Simulation summary

Formula & Symmetry & Case & Theory & Result \\
\hline
Pt$_3$Zn$_2$Sb & P-3m1 & same cell size and shape as Rh$_3$Zn$_2$Sb & r2SCAN meta-GGA & average nearest-neighbor distance 2.571 Å; mean radius of the first coordination shell around the platinum site 2.812 Å \\
Sr$_2$CaO$_3$ & P-3m1 & +1% biaxial strain in (0001), no Poisson relaxation & r2SCAN meta-GGA & average nearest-neighbor distance 2.528 Å; d$_{min}$(Ca–first shell) 2.483 Å; longest Ca bond length in the first coordination shell 2.483 Å \\
α-ThSi2-type LaGe$_2$ & - & uniaxial ε_[001] = +1.5%, ε$_⊥$ = 0 & r2SCAN meta-GGA & average nearest-neighbor distance 2.805 Å; d$_{min}$(Ge–first shell) 2.554 Å; longest Ge bond length in the first coordination shell 2.589 Å \\
Cu$_2$HgSnS$_4$ & I-42m & +1.5% biaxial strain in (001), no Poisson relaxation & r2SCAN meta-GGA & average nearest-neighbor distance 2.383 Å; d$_{min}$(S–first shell) 2.334 Å; longest S bond length in the first coordination shell 2.598 Å \\